formula & space group & case & theory & calculated band gap [eV] \\
\hline
uranyl fluoride & R$\bar{3}$m & isolated sheet, 3 layers thick & HISS & 6.4 \\